Relaxed structures from a DFT study of the reaction Al-O + CH3OH → Al-OCH3 + H-O of one molecule with one Al-O bond in amorphous LaAlO3

They can include metastable forms, forms that only their symmetry keeps from distorting, and reference structures, such as a clean host or a free molecule. Many lattices were held, and may come from another functional. Learned potentials proposed many of the starting structures, and made any amorphous part.

A cell of the film with the gas or its products, at a minimum along the reaction's path (21 Al, 1 C, 4 H, 21 La and 64 O atoms), relaxed in r2SCAN+rVV10:
111
Lattice="11.3335 0.2882 -0.0086 0.2871 11.6971 -0.0425 -0.0135 -0.0481 11.3917" pbc="T T T"
O 3.029 8.126 0.289
Al 10.615 9.329 0.268
La 11.196 1.18 0.529
Al 2.357 3.88 0.47
O 5.128 1.445 0.678
O 8.045 6.421 0.742
O 9.514 3.157 0.825
O 5.378 6.804 0.794
O 1.578 5.393 0.916
La 10.276 5.394 0.949
O 3.145 10.952 1.012
O 1.22 2.708 1.08
Al 5.396 3.116 1.14
O 3.794 3.727 1.454
Al 4.039 7.579 1.641
O 9.24 0.555 1.994
La 5.659 11.113 1.998
O 10.455 9.54 2.064
O 7.623 9.855 2.296
O 4.918 8.871 2.472
O 6.381 3.115 2.6
La 7.157 7.646 2.63
Al 9.126 10.696 2.578
Al 2.427 10.829 2.608
Al 1.795 5.79 2.674
O 0.866 0.32 2.772
O 3.314 6.644 2.911
O 0.374 6.773 2.898
La 2.517 2.146 3.012
La 8.783 2.717 2.993
O 9.438 5.045 3.084
Al 0.297 8.469 3.199
O 1.867 9.287 3.181
O 3.752 11.392 3.616
O 2.06 4.415 3.781
O 6.562 0.565 3.896
Al 6.051 2.229 4.096
O 9.01 10.71 4.389
O 4.399 2.473 4.484
O 5.863 7.039 4.456
O 8.896 7.595 4.528
Al 9.63 5.906 4.588
La 4.39 5.1 4.662
La 3.994 8.971 4.715
O 11.075 9.133 4.831
O 9.79 1.95 5.032
La 0.359 11.604 5.02
O 1.694 1.626 5.177
O 7.183 2.911 5.194
Al 7.358 11.133 5.155
Al 9.326 9.184 5.301
O 11.134 5.78 5.468
O 5.66 10.571 5.586
O 8.582 5.2 5.839
O 3.077 7.076 5.918
La 3.709 0.698 6.095
Al 8.437 2.182 6.135
La 1.297 3.739 6.051
O 7.706 9.465 6.17
O 2.496 10.525 6.25
La 7.267 6.944 6.419
O 3.367 4.132 6.541
La 0.784 7.362 6.517
O 7.645 0.56 6.608
H 9.476 11.113 6.689
O 10.035 10.306 6.831
O 5.359 5.707 6.896
O 11.23 0.651 7.318
Al 4.167 6.952 7.282
O 5.097 8.46 7.313
Al 6.22 9.847 7.273
O 9.102 2.671 7.704
La 10.027 5.006 7.731
O 9.408 7.261 7.664
O 0.871 5.577 8.006
O 5.643 11.432 7.989
Al 6.732 0.847 8.161
O 3.317 1.862 8.258
Al 10.579 1.873 8.311
O 0.479 2.843 8.308
C 9.873 10.102 8.26
H 8.866 9.725 8.39
La 1.548 10.564 8.413
O 6.281 2.487 8.51
La 4.621 4.084 8.482
O 1.19 8.326 8.548
H 10.614 9.367 8.581
H 9.985 11.06 8.777
O 3.698 6.579 8.919
O 7.068 9.311 8.904
Al 1.906 2.361 9.212
O 7.46 0.382 9.682
O 6.594 6.421 9.728
La 8.745 7.464 9.839
O 3.361 10.021 9.84
O 10.103 1.457 9.913
O 9.384 5.026 9.965
La 1.558 6.526 9.969
La 5.07 8.275 9.998
O 1.696 0.86 10.099
O 2.579 3.754 10.123
La 4.171 0.418 10.188
La 8.219 2.815 10.245
Al 7.562 10.46 10.255
O 9.037 9.737 10.939
O 10.786 7.602 11.15
O 6.021 10.324 11.115
O 0.701 9.944 11.207
O 6.235 4.03 11.309
Al 2.448 9.708 11.334
Al 6.559 5.754 11.358

A cell of the film with the gas or its products, at a minimum along the reaction's path (21 Al, 1 C, 4 H, 21 La and 64 O atoms), relaxed in r2SCAN+rVV10:
111
Lattice="11.3335 0.2882 -0.0086 0.2871 11.6971 -0.0425 -0.0135 -0.0481 11.3917" pbc="T T T"
Al 6.538 5.831 -0.006
Al 10.636 9.381 0.224
O 3.06 8.197 0.281
Al 2.289 3.858 0.438
La 11.137 1.186 0.534
O 5.257 1.471 0.67
O 9.424 3.147 0.825
O 8.031 6.415 0.773
O 5.375 6.857 0.819
O 1.587 5.406 0.874
La 10.301 5.374 0.917
O 3.199 11.019 1.023
O 1.092 2.762 1.088
Al 5.368 3.156 1.137
O 3.718 3.64 1.405
Al 4.034 7.638 1.657
O 10.484 9.579 2.011
La 5.692 11.152 1.989
O 9.301 0.585 2.149
O 7.653 9.9 2.288
O 4.959 8.897 2.495
O 6.289 3.319 2.631
Al 1.784 5.799 2.629
La 7.188 7.681 2.626
Al 9.166 10.689 2.612
Al 2.475 10.826 2.621
O 0.884 0.278 2.789
O 0.361 6.782 2.816
O 3.312 6.633 2.881
La 2.435 2.148 3.01
La 8.711 2.785 2.982
O 1.991 9.214 3.03
O 9.537 5.051 3.07
Al 0.377 8.49 3.077
O 2.017 4.424 3.744
O 3.797 11.368 3.658
O 6.617 0.773 3.813
Al 5.983 2.385 4.095
O 5.882 6.989 4.411
O 4.316 2.481 4.458
Al 9.77 5.952 4.549
O 8.951 10.681 4.47
La 4.307 5.11 4.631
O 8.972 7.608 4.552
La 4.079 8.99 4.723
O 11.161 9.237 4.653
O 9.671 2.04 5.026
La 11.533 11.927 5.021
Al 7.428 11.431 5.083
O 1.634 1.629 5.185
O 7.031 3.106 5.255
Al 9.491 9.192 5.345
O 11.247 5.938 5.465
O 6.005 10.465 5.538
O 8.783 5.098 5.783
O 3.127 7.122 5.9
La 1.226 3.768 6.027
La 3.654 0.704 6.085
Al 8.353 2.396 6.145
La 7.261 6.676 6.303
O 2.562 10.511 6.256
O 3.287 4.129 6.521
La 0.85 7.524 6.514
O 7.936 9.17 6.509
O 7.546 0.754 6.558
O 5.307 5.662 6.881
O 10.469 9.737 6.865
H 8.425 8.679 7.237
O 11.143 0.665 7.29
Al 4.193 6.974 7.283
O 5.162 8.453 7.284
Al 6.3 9.824 7.291
O 9.049 2.776 7.73
O 9.168 7.213 7.75
La 10.086 5.081 7.802
O 5.639 11.417 7.931
O 0.864 5.671 8.029
Al 6.686 0.886 8.127
O 3.25 1.827 8.225
C 10.045 9.993 8.186
Al 10.502 1.897 8.289
O 0.439 2.844 8.281
H 8.976 9.877 8.32
La 1.522 10.601 8.407
O 6.179 2.496 8.549
La 4.527 4.086 8.477
H 10.23 11.035 8.475
O 1.369 8.368 8.579
O 3.735 6.585 8.918
H 10.57 9.321 8.879
O 7.086 9.354 8.951
Al 1.853 2.341 9.192
O 7.448 0.425 9.633
O 6.567 6.46 9.766
O 3.389 10.101 9.838
O 10.074 1.507 9.912
La 8.687 7.5 9.928
O 9.385 5.043 10.004
La 1.59 6.587 9.986
La 5.064 8.32 9.997
O 1.673 0.877 10.133
O 2.53 3.732 10.096
La 4.196 0.466 10.185
La 8.162 2.853 10.23
Al 7.58 10.522 10.255
O 9.053 9.825 10.95
O 10.797 7.648 11.125
O 6.037 10.381 11.125
O 0.73 9.995 11.19
O 6.183 4.071 11.301
Al 2.48 9.786 11.332

A cell of the film after the reaction (21 Al, 1 C, 4 H, 21 La and 64 O atoms), relaxed in r2SCAN+rVV10:
111
Lattice="11.3335 0.2882 -0.0086 0.2871 11.6971 -0.0425 -0.0135 -0.0481 11.3917" pbc="T T T"
O 3.165 8.234 0.234
Al 10.741 9.404 0.177
La 11.223 1.198 0.435
Al 2.355 3.856 0.373
O 5.395 1.474 0.626
O 9.496 3.128 0.74
O 8.123 6.432 0.736
O 1.686 5.418 0.817
O 5.469 6.88 0.766
La 10.394 5.381 0.901
O 1.14 2.785 1.034
O 3.302 11.039 0.992
Al 5.451 3.161 1.087
O 3.787 3.608 1.323
Al 4.129 7.657 1.614
O 10.576 9.554 1.964
La 5.786 11.157 1.956
O 9.43 0.559 2.146
O 7.746 9.886 2.223
O 5.066 8.895 2.465
O 6.335 3.342 2.601
Al 1.894 5.793 2.576
La 7.278 7.671 2.599
Al 9.26 10.656 2.566
Al 2.555 10.818 2.581
O 0.962 0.271 2.725
La 8.736 2.729 2.828
O 3.424 6.621 2.823
O 0.457 6.759 2.776
La 2.519 2.134 2.944
O 9.571 5.033 3.048
Al 0.474 8.473 3.03
O 2.088 9.194 2.966
O 3.878 11.361 3.616
O 2.113 4.417 3.688
O 6.751 0.808 3.763
Al 6.063 2.394 4.07
O 4.388 2.447 4.402
O 6.013 6.963 4.399
O 9.04 10.656 4.413
Al 9.868 5.905 4.527
La 4.422 5.099 4.591
O 9.057 7.541 4.574
O 11.244 9.212 4.6
La 4.187 9.009 4.694
O 9.804 2.319 4.92
La 11.202 0.354 4.95
O 1.696 1.62 5.112
Al 7.539 11.462 5.059
O 7.027 3.204 5.238
Al 9.585 9.174 5.31
O 11.326 5.943 5.463
O 6.094 10.466 5.462
O 8.928 4.937 5.801
La 1.311 3.751 5.949
O 3.248 7.124 5.86
La 3.75 0.691 6.033
Al 8.606 3.125 5.961
O 2.727 10.464 6.234
La 7.346 6.686 6.31
O 3.38 4.122 6.452
La 0.984 7.553 6.459
O 8.025 9.148 6.458
O 7.639 0.634 6.551
O 10.564 9.717 6.818
O 5.407 5.661 6.856
O 11.208 0.688 7.183
Al 4.306 6.989 7.247
O 5.313 8.445 7.232
H 8.509 8.701 7.209
Al 6.411 9.867 7.229
O 9.14 2.906 7.652
O 9.243 7.192 7.733
La 10.296 5.143 7.889
O 5.702 11.43 7.894
Al 6.788 0.907 8.035
O 1.047 5.709 8.004
C 10.142 9.998 8.132
O 3.305 1.813 8.16
Al 10.54 1.92 8.169
O 0.52 2.839 8.211
H 9.067 9.928 8.257
La 1.628 10.64 8.325
La 4.579 4.08 8.421
H 10.359 11.037 8.413
O 6.224 2.498 8.521
O 1.46 8.413 8.529
H 10.642 9.317 8.833
O 3.848 6.623 8.886
O 7.198 9.393 8.904
Al 1.921 2.331 9.137
O 7.5 0.472 9.596
O 6.679 6.479 9.721
O 10.136 1.53 9.804
O 3.491 10.134 9.784
La 8.775 7.542 9.915
La 5.176 8.361 9.949
O 2.599 3.724 10.034
O 9.523 5.088 10.022
La 1.719 6.659 9.97
La 4.334 0.493 10.114
O 1.743 0.882 10.096
La 8.223 2.87 10.134
Al 7.681 10.564 10.209
O 9.164 9.877 10.906
O 10.897 7.671 11.08
O 6.141 10.397 11.085
O 0.832 10.019 11.15
O 6.282 4.088 11.268
Al 6.617 5.802 11.341
Al 2.586 9.829 11.279

A cell of the film with the gas or its products, at a minimum along the reaction's path (21 Al, 1 C, 4 H, 21 La and 64 O atoms), relaxed in r2SCAN+rVV10:
111
Lattice="11.3335 0.2882 -0.0086 0.2871 11.6971 -0.0425 -0.0135 -0.0481 11.3917" pbc="T T T"
Al 6.555 5.822 0.004
Al 2.457 9.788 0.034
O 0.722 10.026 0.045
O 3.018 8.148 0.344
Al 10.59 9.359 0.348
Al 2.296 3.936 0.517
La 11.19 1.217 0.578
O 5.135 1.474 0.706
O 9.471 3.148 0.83
O 8.028 6.402 0.802
O 5.361 6.818 0.844
La 10.267 5.372 0.967
O 1.548 5.457 0.998
O 1.132 2.795 1.14
O 3.168 10.978 1.094
Al 5.357 3.152 1.158
O 3.746 3.741 1.463
Al 4.021 7.595 1.689
O 9.218 0.58 1.995
La 5.635 11.143 2.044
O 10.412 9.553 2.17
O 7.574 9.875 2.415
O 4.89 8.896 2.512
O 6.321 3.188 2.626
La 7.102 7.655 2.643
Al 9.084 10.732 2.579
Al 2.415 10.877 2.679
O 0.859 0.38 2.795
Al 1.773 5.841 2.759
La 8.718 2.734 3.002
O 3.304 6.68 2.976
La 2.488 2.202 3.058
O 9.49 5.003 3.12
O 0.381 6.84 3.066
Al 0.267 8.537 3.318
O 1.818 9.371 3.315
O 3.75 11.44 3.676
O 2.052 4.454 3.846
O 6.55 0.646 3.913
Al 6.003 2.298 4.124
O 9 10.798 4.4
O 4.354 2.516 4.535
O 5.859 7.067 4.513
O 8.873 7.569 4.48
Al 9.637 5.887 4.613
La 4.385 5.136 4.73
La 3.99 8.999 4.777
La 11.318 0.27 5.049
O 10.987 9.225 4.977
O 9.709 2.013 5.051
Al 9.216 9.179 5.136
O 1.661 1.656 5.214
O 7.123 3.033 5.2
Al 7.369 11.237 5.192
O 11.12 5.787 5.534
O 5.723 10.564 5.624
O 8.581 5.217 5.873
O 3.077 7.116 5.988
La 3.692 0.7 6.126
La 1.293 3.758 6.11
Al 8.353 2.27 6.154
O 7.831 9.521 6.226
O 2.536 10.535 6.268
La 7.274 6.948 6.47
O 7.481 0.706 6.604
O 3.352 4.19 6.607
La 0.764 7.367 6.587
O 5.365 5.733 6.965
H 10.573 9.981 7.225
O 11.175 0.629 7.283
Al 4.178 6.99 7.342
Al 6.272 9.871 7.322
O 5.138 8.484 7.362
H 9.271 11.104 7.609
O 9.049 2.692 7.734
La 10.015 5.013 7.792
O 9.363 7.221 7.754
C 9.844 10.268 8.005
O 5.618 11.428 8.046
O 0.853 5.594 8.078
Al 6.681 0.878 8.204
H 9.191 9.419 8.152
O 3.265 1.889 8.297
Al 10.529 1.857 8.283
O 0.432 2.821 8.338
La 1.567 10.573 8.441
O 6.209 2.495 8.63
La 4.574 4.122 8.555
O 1.191 8.345 8.585
O 7.119 9.335 8.939
O 3.697 6.623 8.977
O 10.531 10.616 9.186
Al 1.862 2.383 9.263
H 10.256 11.543 9.491
O 7.489 0.382 9.681
O 6.586 6.469 9.782
O 10.068 1.396 9.894
La 8.742 7.501 9.915
O 3.341 10.047 9.923
O 9.36 5.016 10.024
La 1.543 6.591 10.029
La 5.071 8.324 10.045
La 4.15 0.448 10.234
O 1.674 0.899 10.183
O 2.504 3.798 10.167
La 8.175 2.829 10.271
Al 7.566 10.475 10.297
O 8.934 9.716 11.144
O 6.009 10.366 11.143
O 10.774 7.631 11.226
O 6.196 4.056 11.321

A cell of the film with the gas or its products, at a minimum along the reaction's path (21 Al, 1 C, 4 H, 21 La and 64 O atoms), relaxed in r2SCAN+rVV10:
111
Lattice="11.3335 0.2882 -0.0086 0.2871 11.6971 -0.0425 -0.0135 -0.0481 11.3917" pbc="T T T"
Al 6.548 5.884 0.013
Al 2.452 9.789 0.003
O 0.716 10.024 -0.029
O 2.997 8.154 0.352
Al 10.616 9.354 0.351
Al 2.296 3.923 0.548
La 11.247 1.17 0.676
O 5.044 1.505 0.712
O 8.007 6.437 0.846
O 5.339 6.85 0.848
O 9.429 3.224 0.861
O 1.503 5.421 1.017
La 10.215 5.429 1.036
O 3.166 10.958 1.081
O 1.192 2.727 1.169
Al 5.339 3.175 1.173
O 3.755 3.815 1.502
Al 3.986 7.593 1.705
O 9.235 0.543 1.998
La 5.649 11.121 2.013
O 10.434 9.533 2.161
O 7.591 9.831 2.318
O 4.871 8.888 2.528
O 6.345 3.117 2.606
Al 9.087 10.693 2.576
La 7.059 7.63 2.695
Al 2.455 10.829 2.682
O 0.896 0.328 2.807
Al 1.746 5.785 2.785
La 2.591 2.165 3.036
La 8.751 2.702 3.018
O 3.264 6.662 2.983
O 0.351 6.79 3.075
O 9.466 4.968 3.174
Al 0.265 8.489 3.328
O 1.813 9.341 3.323
O 3.791 11.4 3.666
O 6.514 0.584 3.909
O 2.026 4.396 3.87
Al 6.038 2.265 4.127
O 8.957 10.713 4.382
O 8.848 7.49 4.519
O 4.414 2.535 4.601
O 5.816 7.05 4.57
Al 9.61 5.81 4.687
La 4.262 5.117 4.793
La 3.973 8.968 4.81
O 10.97 9.148 4.974
La 0.367 11.608 5.02
O 1.779 1.607 5.093
O 9.778 1.917 5.058
O 7.236 2.951 5.147
Al 9.2 9.108 5.15
Al 7.339 11.177 5.185
O 11.102 5.636 5.589
O 5.699 10.536 5.66
O 8.544 5.157 5.951
O 3.045 7.122 6.049
La 3.71 0.666 6.143
Al 8.411 2.162 6.145
La 1.177 3.5 6.175
O 7.794 9.456 6.208
O 2.575 10.486 6.255
La 7.241 6.895 6.505
O 7.455 0.649 6.59
O 3.195 4.158 6.641
La 0.691 7.259 6.649
H 9.555 11.098 6.819
O 5.295 5.689 7
O 0.302 0.692 7.147
H 11.009 10.122 7.054
Al 6.293 9.858 7.338
Al 4.159 6.99 7.39
O 5.157 8.462 7.425
C 10.123 10.557 7.587
O 9.436 7.219 7.712
O 9.05 2.498 7.763
La 9.998 4.906 7.854
H 9.529 9.691 7.9
O 5.654 11.424 8.087
Al 6.715 0.897 8.213
O 0.795 5.537 8.18
Al 10.515 1.595 8.35
O 3.156 1.861 8.308
La 1.552 10.565 8.427
O 6.137 2.485 8.649
O 0.245 2.784 8.605
La 4.453 4.083 8.554
O 1.094 8.336 8.633
O 10.471 11.37 8.642
O 7.207 9.361 8.91
O 3.68 6.628 9.026
Al 1.769 2.339 9.33
O 7.549 0.446 9.698
O 6.612 6.536 9.795
La 8.787 7.548 9.845
O 3.344 10.045 9.898
H 9.35 0.715 9.996
O 9.242 5.059 10.031
O 9.939 1.506 10.095
La 1.529 6.589 10.075
La 5.09 8.351 10.061
La 4.136 0.46 10.214
O 1.6 0.827 10.211
O 2.508 3.732 10.208
Al 7.625 10.512 10.249
La 8.081 3.004 10.313
O 9.064 9.8 11.005
O 6.06 10.402 11.099
O 6.155 4.118 11.346
O 10.763 7.62 11.254

A cell of the film after the reaction (21 Al, 1 C, 4 H, 21 La and 64 O atoms), relaxed in r2SCAN+rVV10:
111
Lattice="11.3335 0.2882 -0.0086 0.2871 11.6971 -0.0425 -0.0135 -0.0481 11.3917" pbc="T T T"
O 0.709 9.954 -0.032
O 2.999 8.112 0.311
Al 2.195 3.836 0.446
Al 10.596 9.301 0.377
La 11.163 1.024 0.514
O 5.163 1.467 0.655
O 8.007 6.436 0.777
O 5.354 6.842 0.795
O 9.229 3.228 0.86
O 1.472 5.365 0.953
La 10.179 5.39 0.998
O 3.165 10.922 1.027
O 1.054 2.663 1.055
Al 5.307 3.15 1.134
O 3.667 3.674 1.367
Al 4.005 7.577 1.66
O 9.237 0.53 1.993
La 5.641 11.113 2.008
O 10.423 9.516 2.18
O 7.576 9.831 2.347
O 4.874 8.867 2.499
O 6.241 3.188 2.624
Al 9.076 10.683 2.572
Al 2.433 10.803 2.624
O 0.866 0.296 2.679
Al 1.753 5.777 2.7
La 7.077 7.618 2.658
O 3.291 6.609 2.91
La 2.494 2.127 2.967
La 8.659 2.72 2.987
O 0.377 6.795 3.032
O 9.387 5.007 3.142
Al 0.268 8.482 3.338
O 1.815 9.324 3.304
O 3.758 11.393 3.615
O 2.024 4.383 3.772
O 6.539 0.615 3.894
Al 5.975 2.269 4.117
O 8.974 10.727 4.386
O 4.326 2.483 4.522
O 5.841 7.037 4.531
O 8.845 7.535 4.518
Al 9.578 5.844 4.65
La 4.326 5.103 4.727
La 3.983 8.97 4.784
La 11.559 11.935 4.884
O 9.703 2.002 5.012
O 10.987 9.182 4.998
O 1.678 1.584 5.065
O 7.114 2.973 5.197
Al 9.217 9.135 5.192
Al 7.365 11.205 5.183
O 11.082 5.713 5.521
O 5.737 10.519 5.614
O 8.541 5.161 5.923
La 1.216 3.63 5.997
O 3.056 7.106 5.993
La 3.686 0.66 6.085
Al 8.36 2.206 6.141
O 7.856 9.502 6.281
O 2.641 10.46 6.263
La 7.249 6.91 6.493
O 7.489 0.649 6.591
O 3.261 4.154 6.571
La 0.707 7.284 6.623
O 5.319 5.689 6.948
O 0.026 0.409 7.064
Al 4.165 6.975 7.339
Al 6.302 9.851 7.323
O 5.173 8.445 7.38
H 10.443 10.53 7.401
O 9.449 7.221 7.692
O 9.038 2.52 7.753
La 10.009 4.899 7.796
O 5.655 11.406 8.049
O 0.803 5.537 8.111
Al 6.704 0.878 8.19
O 0.45 2.72 8.159
Al 10.536 1.645 8.299
O 3.28 1.826 8.258
H 8.959 10.637 8.28
La 1.545 10.547 8.363
C 10.035 10.598 8.435
La 4.481 4.081 8.498
O 6.169 2.49 8.589
O 1.131 8.315 8.612
O 7.166 9.343 8.944
H 10.301 9.662 8.938
O 3.685 6.6 8.973
O 10.547 11.7 9.13
Al 1.828 2.305 9.158
O 7.476 0.451 9.729
O 6.626 6.474 9.732
La 8.782 7.523 9.826
O 3.34 10.008 9.851
O 10.341 2.28 10.036
O 9.377 5.015 10.011
La 1.528 6.542 10.034
La 5.089 8.319 10.021
O 1.632 0.81 10.071
O 2.42 3.718 10.1
La 4.145 0.419 10.188
H 10.59 3.213 10.15
La 7.99 2.872 10.288
Al 7.599 10.5 10.291
O 9.021 9.767 11.077
O 6.03 10.359 11.118
O 10.75 7.59 11.234
O 6.126 4.1 11.311
Al 2.44 9.693 11.346
Al 6.535 5.808 11.356

A cell of the film after the reaction (21 Al, 1 C, 4 H, 21 La and 64 O atoms), relaxed in r2SCAN+rVV10:
111
Lattice="11.3335 0.2882 -0.0086 0.2871 11.6971 -0.0425 -0.0135 -0.0481 11.3917" pbc="T T T"
Al 2.651 9.72 0.07
O 4.048 2.946 0.304
O 3.214 8.093 0.348
Al 2.362 3.49 0.421
Al 10.779 9.167 0.369
La 11.323 0.944 0.525
O 5.716 6.918 0.756
O 6.628 1.852 1.04
O 9.704 2.894 1.017
O 1.91 5.106 0.994
La 10.315 5.219 0.955
O 8.299 6.261 1.03
Al 5.603 3.302 1.101
O 3.181 10.963 1.166
O 1.231 2.513 1.31
Al 4.295 7.554 1.616
O 9.38 0.245 1.985
H 3.485 1.333 1.976
La 5.802 11.031 2.106
O 10.563 9.316 2.157
O 7.737 9.701 2.34
O 5.1 8.811 2.552
La 8.415 2.213 2.734
Al 1.969 5.7 2.653
Al 9.261 10.449 2.734
H 3.584 2.897 2.797
O 5.736 3.906 2.824
O 3.489 6.581 2.811
La 7.319 7.526 2.774
Al 2.44 10.859 2.763
C 3.637 1.817 2.942
O 0.531 6.625 2.896
O 0.78 0.243 2.969
Al 0.414 8.291 3.324
O 1.868 9.274 3.276
O 9.805 4.465 3.388
O 4.888 1.423 3.519
La 0.45 2.628 3.518
H 2.817 1.525 3.598
O 3.783 11.041 3.85
O 7.382 11.831 3.836
O 2.097 4.424 3.887
H 6.84 0.956 4.348
Al 5.617 2.859 4.256
O 9.049 7.143 4.607
O 9.249 10.263 4.561
O 5.999 7.044 4.662
O 9.82 1.67 4.849
La 4.34 5.454 4.752
La 4.071 8.931 4.805
O 7.174 2.543 4.94
Al 9.673 5.433 4.872
O 11.263 8.838 5.021
La 0.412 11.211 5.192
O 1.572 1.506 5.341
Al 7.597 10.752 5.292
O 4.396 3.16 5.479
Al 9.478 8.666 5.553
O 5.79 10.477 5.66
O 11.206 5.119 5.811
La 3.825 0.59 5.94
O 3.112 7.104 5.879
Al 8.48 1.892 5.973
O 8.551 4.983 6.2
O 7.742 9.194 6.217
La 1.966 3.559 6.32
O 2.594 10.558 6.397
O 7.567 0.414 6.541
La 7.148 6.795 6.654
La 0.782 6.931 6.652
O 5.184 5.65 7.064
O 9.817 7.933 7.164
Al 6.254 9.75 7.36
O 5.094 8.363 7.502
O 11.25 11.625 7.47
O 9.05 2.27 7.608
Al 3.764 6.864 7.62
O 2.618 5.263 7.668
O 0.404 2.409 8.027
La 10.045 4.489 7.998
O 3.236 2.198 8.106
O 5.665 11.376 8.075
Al 6.835 0.753 8.154
Al 10.466 1.399 8.275
O 2.219 7.925 8.311
La 1.772 10.223 8.479
O 11.309 6.297 8.701
O 6.183 2.261 8.802
La 4.701 4.121 8.797
O 7.277 9.325 8.88
Al 1.78 2.23 9.13
O 4.136 6.403 9.412
O 7.791 0.266 9.532
La 9.326 7.553 9.47
O 7.148 6.638 9.719
O 1.892 0.722 10.001
O 10.267 1.478 9.988
La 5.315 8.297 10.037
O 3.575 10.079 10
O 1.945 3.682 10.109
La 1.808 6.265 10.106
La 4.333 0.51 10.185
O 9.28 4.706 10.176
Al 7.807 10.414 10.22
La 8.156 2.518 10.508
O 9.285 9.609 10.863
O 6.255 10.551 11.138
O 6.365 4.244 11.233
O 10.992 7.462 11.228
O 0.871 9.779 11.231
Al 6.961 5.878 11.302

A cell of the film with the gas or its products, at a minimum along the reaction's path (21 Al, 1 C, 4 H, 21 La and 64 O atoms), relaxed in r2SCAN+rVV10:
111
Lattice="11.4109 -0.0648 0.4733 -0.0711 11.2932 -0.0575 0.4808 -0.0543 11.5943" pbc="T T T"
O 3.375 9.212 0.102
La 1.122 8.51 0.396
O 6.144 9.156 0.746
La 4.814 11.084 0.882
O 9.306 2.74 1.042
Al 1.216 2.364 1.111
La 8.29 9.457 1.087
O 4.906 2.475 1.376
La 8.063 4.685 1.446
Al 0.449 5.512 1.54
Al 9.646 1.127 1.604
O 1.193 3.959 1.868
O 2.291 1.205 2.009
O 1.523 6.824 2.096
O 0.405 9.959 2.115
La 3.535 4.71 2.321
O 4.845 6.64 2.336
O 11.215 1.442 2.462
Al 0.934 0.263 2.639
O 8.752 0.09 2.711
Al 5.692 2.367 2.933
O 10.372 5.25 2.922
O 9.822 8.101 2.945
O 7.117 3.325 3.062
O 5.29 0.654 3.404
O 7.768 6.226 3.481
Al 9.458 6.549 3.629
Al 2.115 7.444 3.642
Al 4.991 7.825 3.626
O 6.204 9.155 3.575
O 3.4 8.652 3.738
Al 10.94 9.065 3.913
O 4.607 3.361 3.951
O 2.729 5.993 4.338
Al 8.985 0.045 4.444
O 1.165 0.181 4.351
O 0.776 8.309 4.406
Al 5.838 10.658 4.364
La 3.037 1.645 4.526
La 10.796 3.324 4.588
O 1.772 3.445 4.806
La 6.392 4.787 4.939
O 9.837 9.944 4.952
O 7.352 11.1 5.13
O 9.699 1.421 5.198
O 5.497 7.163 5.197
H 6.834 1.14 5.411
O 9.749 6.772 5.364
La 7.69 8.347 5.388
O 8.76 4.162 5.504
O 6.423 2.065 5.619
Al 2.43 4.902 5.647
La 2.563 9.766 5.872
O 4.941 10.388 5.883
H 4.728 0.99 6.125
H 4.588 2.79 6.165
C 5.222 1.925 6.372
Al 8.937 5.611 6.423
O 0.987 5.385 6.493
O 2.461 0.762 6.666
O 3.885 4.804 6.66
O 7.453 6.416 6.797
La 11.365 0.562 6.932
O 10.789 2.876 7.103
La 11.293 7.496 7.136
O 0.482 9.764 7.089
O 2.571 7.874 7.179
La 8.272 2.356 7.329
H 5.408 1.849 7.442
O 6.549 3.949 7.402
O 6.861 9.126 7.451
Al 5.697 10.442 7.534
La 4.993 7.261 7.647
Al 4.912 4.175 7.945
Al 11.33 4.324 7.904
O 9.864 5.332 7.865
O 9.414 8.236 8.316
O 6.608 0.462 8.367
O 4.422 9.679 8.493
O 9.27 0.695 8.832
O 0.419 0.852 8.802
Al 2.072 8.052 8.842
Al 7.836 8.676 8.883
O 4.062 3.081 9.02
O 0.536 4.023 8.99
O 0.541 7.214 9.038
La 2.591 1.263 9.1
O 5.147 5.476 9.085
La 7.844 5.442 9.359
O 8.164 3.102 9.612
O 6.735 7.539 9.601
Al 7.763 0.246 9.723
O 1.941 9.629 9.721
La 10.704 10.022 9.729
O 3.255 7.272 9.855
La 2.537 4.897 9.977
Al 3.692 9.887 10.086
O 8.211 9.894 10.077
La 10.44 2.364 10.367
O 4.104 0.257 10.581
La 5.871 2.929 10.811
Al 10.924 6.696 10.9
O 1.673 2.469 11.003
O 9.523 5.719 11.016
O 6.998 0.824 11.196
O 6.831 4.984 11.537
O 0.771 6.053 11.5
La 5.352 7.065 11.501
O 10.707 8.343 11.562
O 3.951 4.962 11.701
O 10.245 0.055 11.778
